DFT results

[rev-vdW-DF2//r2SCAN+rVV10] hydroxylated wurtzite ZnO(0001), with 5.6 bridging OH per nm², reaction MoO2Cl2 → MoO2Cl* + Cl*, 1.08 nm² cell (remark: r2SCAN+rVV10 missed its lab check on barriers; a higher saddle may lie on the way; a lower path may exist; includes a rearrangement of the surface; other bonds change too; the polar slab has an unscreened field): E_a from the adsorbed state = 0.21 eV
[r2SCAN+rVV10] O3/α-quartz SiO2(0001) (bare, Si–O–Si-terminated), molecular adsorption, coverage 0.70 nm⁻²: min. nonbonded d(O···O), adsorbate-surface = 2.93 Å, largest change in O-O bond length on adsorption = 0.001 Å
[CCSD(T) with measured sublimation enthalpies] reaction Rh(C2H4)2Cp(g) + 5/2 CH3OH(g) → Rh(s) + 2 C2H4(g) + 5/2 HCHO(g) + 5/2 C2H2(g) + 5/2 H2(g): 298 K reaction enthalpy = 7.16 eV
[r2SCAN] P21/c Hf0.5Zr0.5O2 with 9.38% of the cations replaced by Al and 9.38% by P, unstressed, disorder represented by a single Hf13Zr13Al3P3O64 quasirandom cell (remark: not checked against measurements): orientationally averaged ε_∞ = 4.37
[r2SCAN+rVV10] bare NiO(100), etch step *Ni + *OH + HBr(g) → *Ni-Br + H2O(g) (HBr turning OH into H2O; once the site has reacted with 1 HBr), 1.38 nm² cell (remark: not checked against measurements; no Hubbard U): adsorption energy of the unreacted molecule (negative = exothermic) = -0.72 eV, reaction energy from the separated reactants to the separated products = -0.22 eV, reaction energy with products still adsorbed, relative to the separated reactants = -0.13 eV
[LAK on r2SCAN geometries] a-InGaZnO (In:Ga:Zn = 1:1:4), Zn atom (bonded to 5 O; to 4 O without the defect; 3.77 Å from the defect) at interstitial H (charge -1; as H on metal; nearest metals Ga at 1.5 Å, Ga at 2.3 Å, Zn at 2.5 Å, Zn at 3.0 Å and Ga at 3.1 Å) (remark: such values missed their lab check; a learned potential made the glass; usually not the lowest form at this charge): C_Q (e²qQ/h) of ⁶⁷Zn = 16.6 MHz
[optB88-vdW//r2SCAN+rVV10] hydroxylated monoclinic ZrO2(-111) with 4.5 bridging OH nm⁻², reaction butanal → C4H7O* + H* (as an enolate), 1.33 nm² surface unit cell (remark: r2SCAN+rVV10 missed its lab check on barriers): apparent activation energy relative to the separated reactants = -0.66 eV
[ωB97M-V/C-PCM//B3LYP-D4] splitting of the silicon–hydrogen bond of Si(GeH3)(SiH3)2–H (a cluster mimicking SiGe) by HF dissolved in water, plus 3 explicit H2O, etchant conc. 1 M, proceeding associatively (remark: this method missed its lab check): Gibbs energy change ΔG for forming the prereaction complex from the separated reactants at 25 °C = 43.2 kJ/mol, Gibbs free energy of the intermediate (adduct) relative to the separated reactants at 25 °C = 94.9 kJ/mol, ΔG(TS2, Si–H cleavage + H transfer) vs. separated reactants at 25 °C = 103.1 kJ/mol, ΔG_PC relative to isolated reactants (T = 25 °C) = -22.8 kJ/mol
[r2SCAN+rVV10] Si(001)-2×1 with all other surface sites capped by H, band of the Ge-Si stretch of SiH2 bonded to C and Ge (one mode per cell) at the reacting site after the step SiH3CH3(g) → SiH2CH3* + H* (at the two atoms of one dimer (bare Ge and bare Ge)), 2.4 nm² supercell (remark: the product may have lower forms): mean bond length ⟨r⟩ of the stretching bonds = 2.384 Å, Cartesian spring constant between the bonded atoms along the internuclear axis = 8.3 eV/Å², relative contribution of the named vibration to the band = 80 %
[scalar-relativistic r2SCAN] isolated neutral Na–Rh atom pair, head-on impact, CM-frame energies, lowest electronic state obtained (remark: not checked against measurements): r_min(E = 1 eV) = 1.893 Å, r_min(E = 3 eV) = 1.717 Å, r_min(E = 10 eV) = 1.455 Å, r_min(E = 30 eV) = 1.215 Å, r_min(E = 100 eV) = 0.954 Å, r_min(E = 300 eV) = 0.713 Å
[HSE06 ΔSCF on r2SCAN+rVV10 geometries] Cl:Si0.5Ge0.5(100)-(2×1) with both atoms of every dimer singly Cl-terminated, surface Si atom (bonded to Cl, Si and 2 Ge; 2.1 Å below the surface's top heavy atom; one of 2 alike) (remark: one random arrangement of the alloy): Si 2p3/2 photoelectron peak position on a vacuum-referenced binding-energy scale calibrated with one experimental line = 106.21 eV, Si 2p3/2 chemical shift referenced to the substrate's own Si 2p3/2 line = 0.77 eV
[RPBE + transition-state theory with r2SCAN vibrations] Zr2Si (I4/mcm), 0.2 at.% excess Si (remark: the same calculation in r2SCAN missed its lab check on diffusion in compounds; a lower path may exist): activation energy for net-transport (non-tracer) diffusion of whole formula units along the c axis at 300 °C = 3.61 eV, log10 of the mass-transport (not tracer) diffusion coefficient of whole formula units in cm²/s at 100 °C along the c axis = -52.6, log10 of the mass-transport (not tracer) diffusion coefficient of whole formula units in cm²/s at 300 °C along the c axis = -35.6, log10 of the mass-transport (not tracer) diffusion coefficient of whole formula units in cm²/s at 400 °C along the c axis = -30.8
[HISS] 4H-SiC (P63mc), Ir on Si's site, on the hexagonal site of Si, net spin 2 μB at charge -1 and 3 μB at charge -2 (remark: such values missed their lab check): PL FWHM (0 K, hole capture, initial charge -2) = 0.37 eV
[RPBE//r2SCAN+rVV10] clean (111) facet of Cu, reaction C2H3O2* → C2H3O* + O* at a full inhibitor layer of acetic acid (bound by AcOH → C2H3O2* + ½ H2; 6.7 per nm²), 1.48 nm² surface unit cell (remark: r2SCAN+rVV10 missed its lab check on layers' densities and losses): kinetic barrier = 2.72 eV
[PBE0-D4//rev-vdW-DF2] solid In(C7H13N2)(Me)2 (C7H13N2 has SMILES CN=C(C)C=C(C)[N-]C), molecular crystal, space group P21212, hypothetical packing copied from the Al analogue (remark: the same calculation in rev-vdW-DF2 missed its lab check on differences between like compounds; the real compound may be bridged, and far less volatile): ΔE_sub (static, no vibrations) = 92.2 kJ/mol, sublimation enthalpy ΔH_sub at 298 K = 85.6 kJ/mol, D4 dispersion contribution to the static sublimation energy = 93.2 kJ/mol
[r2SCAN] a-InGaZnO4 (cooling rate 270 K/ps), Ga atom (bonded to 4 O; 3.70 Å from the defect) at an O vacancy (charge +2; the missing O was bonded to 1 Ga and 2 Zn; nearest metals Ga at 2.0 Å, Ga at 3.0 Å, Zn at 3.0 Å, Zn at 3.0 Å and Ga at 3.1 Å) (remark: such values missed their lab check; a learned potential made the glass; includes a lasting rearrangement of the glass): ⁷¹Ga quadrupolar coupling constant C_Q = -21.3 MHz, EFG asymmetry parameter η = 0.37
[r2SCAN with HSE06 band edges] monoclinic YAl3N4 (Cm, No. 8), Co substitutional on Al, ordered alloy, lattice site 2a, coordination shell N ×4 at avg. 1.96 Å, best-case growth for forming this defect, Δμ(Co) = 0 eV, Δμ(Al) = -2.23 eV w.r.t. the pure elements (remark: the host itself is unstable; the chemical potentials are unsure; not checked against measurements): formation energy (charge +2, Fermi level at VBM) = 0.23 eV, formation energy (charge +1, Fermi level at VBM) = 0.82 eV, formation energy (charge 0, Fermi level at VBM) = 1.73 eV, formation energy (charge -1, Fermi level at VBM) = 3.52 eV, formation energy (charge -2, Fermi level at VBM) = 7.08 eV, defect formation energy with E_F halfway between the VBM and CBM = 1.66 eV
[CCSD(T) with measured sublimation enthalpies] Mo(CH2CHCHCH2)3(g) + 12 HCOOH(g) → Mo(s) + 24 CO(g) + 21 H2(g): 298 K reaction enthalpy = 15.30 eV
[optB88-vdW//rev-vdW-DF2] oxygen transfer from CH3CCHC(CH2)O* to the Sc/Si-terminated ScSi(010) surface (c < a < b axis convention) to give CH3CCHCCH2* and O* (remark: the same calculation in rev-vdW-DF2 missed its lab check): reaction barrier measured from the adsorbed reactant = 0.94 eV
[DD-r2SCAN] C (Fd-3m), Al on C's site next to B on C's site, in its lowest form at each charge: P_min (q = -1, E_F at VBM), lowest principal value of the elastic dipole tensor P_ij (P > 0 for expansion) = 25.5 eV, middle principal elastic dipole moment at charge -1, Fermi level at VBM (sign convention: positive expands the crystal) = 37.8 eV, elastic dipole tensor, max. principal value (q = -1, E_F at VBM, > 0 for expansion) = 37.8 eV
[PBEsol on rescaled r2SCAN geometries] added oxygen atom in amorphous Ta2N, single cell, highest saddle point on the lowest-barrier percolation path, Ta neighbors at 1.92, 1.97 and 2.03 Å, no ZPE correction (remark: not checked against measurements; a most stable site has a host atom moved to another place, and a lower one may have been missed; for H in metallic glasses such barriers are mostly above the measured ones; a learned potential made the glass): activation energy for diffusion Q_d = 1.87 eV
[r2SCAN+rVV10//rev-vdW-DF2] MoO2(NH)Cl2* + H* → MoO2(NH)Cl* + HCl* on the Mo/N-terminated β-Mo2N(001) surface (remark: this method puts whole depositions too far uphill; the program warned about an electronic state): energy of reaction with all species adsorbed separately = 0.78 eV
[r2SCAN] amorphous In-Ga-Zn oxide (In:Ga:Zn = 2:1:2), O atom (bonded to 2 In, 1 Ga and 1 Zn; to 1 In, 1 Ga and 1 Zn without the defect; 3.12 Å from the defect) at an O vacancy holding one H (charge -1; as H on metal; the missing O was bonded to 2 Ga and 1 Zn; nearest metals Zn at 1.7 Å, Ga at 1.8 Å, Ga at 2.6 Å, Zn at 2.9 Å and In at 3.2 Å) (remark: such values missed their lab check; a learned potential made the glass; it may ionize in a larger cell; metals trap two of the electrons, and in HSE06 such forms are almost never as stable as charge +1; includes a lasting rearrangement of the glass): ¹⁷O C_Q = -2.67 MHz, EFG asymmetry parameter η = 0.81
[r2SCAN on r2SCAN+rVV10 geometries] w-Al0.083In0.917N with a 180° domain wall on (10-10), IDB*-type inversion domain wall (zigzag), one random occupation of a 216-site cell (remark: not checked against measurements): DW energy = 231 mJ/m², mean barrier for uniform one-step translation of the domain wall without kinks or nuclei = 409 mJ/m²
[r2SCAN + Landauer transport] Σ29 (730)[001] symmetric tilt grain boundary in fcc Al (remark: this method missed its lab check): RA = 0.396 fΩ m², electron reflection coefficient R (mean) = 36.0 %, Landauer conductance divided by cross-sectional area = 0.9110 ×10¹⁵ S/m²
[rev-vdW-DF2] dissociation of Ta(NH)F2* into Ta(NH)F* and F* on N-terminated ε-TaN(10-11) (remark: this method missed its lab check; an earlier saddle may be higher): reaction barrier measured from the adsorbed reactant = 0.61 eV
[ωB97X-D3(BJ)] the transition state of the gas-phase oxidative addition Ir(acac)(CO)2 + CH3CH2I → Ir(C2H5)(acac)I(CO)2, singlet path; acac: acetylacetonate: imag. freq. (abs. value) = 439 cm^-1, Hirshfeld partial charge summed over the first reactant's atoms = -0.08 e
[scalar-relativistic r2SCAN] isolated neutral Rb–Cd atom pair, lowest electronic state found, interaction energy divided by the bare nuclear Coulomb repulsion (remark: not checked against measurements): ratio of the interatomic potential to the unscreened nuclear Coulomb repulsion at 1.3 Å = 0.00314, ratio of the interatomic potential to the unscreened nuclear Coulomb repulsion at 1.4 Å = 0.00234, ratio of the interatomic potential to the unscreened nuclear Coulomb repulsion at 1.5 Å = 0.00176, ratio of the interatomic potential to the unscreened nuclear Coulomb repulsion at 1.6 Å = 0.00133, ratio of the interatomic potential to the unscreened nuclear Coulomb repulsion at 1.8 Å = 0.000784, ratio of the interatomic potential to the unscreened nuclear Coulomb repulsion at 2 Å = 0.000483
[PBEsol] hexagonal Ru (P6_3/mmc, No. 194), C adatom on the (0001) surface, carbon bonded to 3 terrace ruthenium atoms in an hcp hollow in the middle of the terrace, one adsorbate per 8.1 Å of step, for the close-packed B step with a triangular microfacet on unreconstructed vicinal (01-19), terraces of mean width 10.5 Å separated by alternating A and B steps (remark: converged only to about 0.04 eV): work function change relative to the clean surface = 0.06 eV
[r2SCAN-D4//ωB97X-D3(BJ)] gaseous AsH2, name: arsenic dihydride: first adiabatic ionization energy = 9.67 eV
[ωB97M-V/C-PCM//B3LYP-D4 with no outer waters] aqueous equilibrium [Al(H2O)6]³⁺ + C6H6NO6³⁻ ⇌ [Al(C6H6NO6)(H2O)2] + 4 H2O, ligand, in any protonation state: nitrilotriacetate (remark: the same calculation in ωB97M-V/SMD missed its lab check): binding constant expressed as log10 K at 25 °C = 64.7
[scalar-relativistic PBE0] an isolated pair of neutral H and Ca atoms, lowest electronic state found, classical scattering by the repulsive part of the potential, by centre-of-mass energy (remark: not checked against measurements): σ_m at 100 eV = 0.834 Å², σ_m at 300 eV = 0.352 Å², σ_m at 1000 eV = 0.102 Å², σ_m at 3000 eV = 0.0267 Å²